Computed values

When orthorhombic MgCd2Te3 (space group Imm2) (temperature: 300) is calculated with Boltzmann equation in r2SCAN, the mean lattice thermal conductivity in r2SCAN at 300 K is 5 W/(m K), the lattice thermal conductivity in its worst direction at 300 K by the Boltzmann equation in r2SCAN is 4.79 W/(m K), the ratio of the best direction's lattice thermal conductivity to the worst's at 300 K by the Boltzmann equation in r2SCAN is 1.08, the mean width of the phonons, as a share of their frequency, at 300 K by the Boltzmann equation in r2SCAN is 1.57 % and the share of the lattice thermal conductivity that is tunnelling between modes at 300 K by the Boltzmann equation in r2SCAN is 1.57 %.
We ran Boltzmann equation in r2SCAN on orthorhombic AlSiCN (space group Pmn21) (temperature: 300) and found that its mean lattice thermal conductivity in r2SCAN at 300 K is 255.5 W/(m K), its lattice thermal conductivity in its worst direction at 300 K by the Boltzmann equation in r2SCAN is 234.51 W/(m K), its ratio of the best direction's lattice thermal conductivity to the worst's at 300 K by the Boltzmann equation in r2SCAN is 1.25, its mean width of the phonons, as a share of their frequency, at 300 K by the Boltzmann equation in r2SCAN is 0.18 % and its share of the lattice thermal conductivity that is tunnelling between modes at 300 K by the Boltzmann equation in r2SCAN is 0.04 %.
When triclinic Ga2GeO5 (space group P-1) (temperature: 300) is calculated with Boltzmann equation in r2SCAN, the mean lattice thermal conductivity in r2SCAN at 300 K is 9.72 W/(m K), the lattice thermal conductivity in its worst direction at 300 K by the Boltzmann equation in r2SCAN is 8.14 W/(m K), the ratio of the best direction's lattice thermal conductivity to the worst's at 300 K by the Boltzmann equation in r2SCAN is 1.41, the mean width of the phonons, as a share of their frequency, at 300 K by the Boltzmann equation in r2SCAN is 1.68 % and the share of the lattice thermal conductivity that is tunnelling between modes at 300 K by the Boltzmann equation in r2SCAN is 6.32 %.
When CuAlTe2 (I-42d) is measured, the thermal conductivity is 3.25 W/(m K) (chalcopyrite). We ran Boltzmann equation in r2SCAN on chalcopyrite copper aluminum ditelluride (temperature: 300) and found that its mean lattice thermal conductivity in r2SCAN at 300 K is 9.84 W/(m K), its lattice thermal conductivity in its worst direction at 300 K by the Boltzmann equation in r2SCAN is 9.74 W/(m K), its ratio of the best direction's lattice thermal conductivity to the worst's at 300 K by the Boltzmann equation in r2SCAN is 1.02, its mean width of the phonons, as a share of their frequency, in r2SCAN at 300 K is 1.1 % and its share of the lattice thermal conductivity that is tunnelling between modes at 300 K by the Boltzmann equation in r2SCAN is 1.00 %.
When triclinic YMoN2 (space group P-1) (temperature: 300) is calculated with Boltzmann equation in r2SCAN, the mean lattice thermal conductivity in r2SCAN at 300 K is 16.37 W/(m K), the lattice thermal conductivity in its worst direction at 300 K by the Boltzmann equation in r2SCAN is 13.38 W/(m K), the ratio of the best direction's lattice thermal conductivity to the worst's at 300 K by the Boltzmann equation in r2SCAN is 1.42, the mean width of the phonons, as a share of their frequency, at 300 K by the Boltzmann equation in r2SCAN is 0.60 % and the share of the lattice thermal conductivity that is tunnelling between modes at 300 K by the Boltzmann equation in r2SCAN is 1.00 %.
When monoclinic MgSnAsP (space group Cc) (temperature: 300) is calculated with Boltzmann equation in r2SCAN, the mean lattice thermal conductivity in r2SCAN at 300 K is 14.1 W/(m K), the lattice thermal conductivity in its worst direction at 300 K by the Boltzmann equation in r2SCAN is 12.98 W/(m K), the ratio of the best direction's lattice thermal conductivity to the worst's at 300 K by the Boltzmann equation in r2SCAN is 1.24, the mean width of the phonons, as a share of their frequency, at 300 K by the Boltzmann equation in r2SCAN is 0.82 % and the share of the lattice thermal conductivity that is tunnelling between modes at 300 K by the Boltzmann equation in r2SCAN is 0.54 %.
We ran Boltzmann equation in r2SCAN on Ca3(BO3)2 (space group Pnnm) (temperature: 300) and found that its mean lattice thermal conductivity in r2SCAN at 300 K is 7 W/(m K), its lattice thermal conductivity in its worst direction at 300 K by the Boltzmann equation in r2SCAN is 6.26 W/(m K), its ratio of the best direction's lattice thermal conductivity to the worst's at 300 K by the Boltzmann equation in r2SCAN is 1.26, its mean width of the phonons, as a share of their frequency, at 300 K by the Boltzmann equation in r2SCAN is 1.30 % and its share of the lattice thermal conductivity that is tunnelling between modes at 300 K by the Boltzmann equation in r2SCAN is 5.00 %.
We ran Boltzmann equation in r2SCAN on Sc3SbTe3 (space group Pm-3m) (temperature: 300) (remark: without scattering by electrons; metallic, and in good metals electrons carry most of the heat; the lattice part leaves out scattering by electrons, so may be too high) and found that its mean lattice thermal conductivity in r2SCAN at 300 K is 7.29 W/(m K), its lattice thermal conductivity in its worst direction at 300 K by the Boltzmann equation in r2SCAN is 7.29 W/(m K) and its ratio of the best direction's lattice thermal conductivity to the worst's at 300 K by the Boltzmann equation in r2SCAN is 1.00.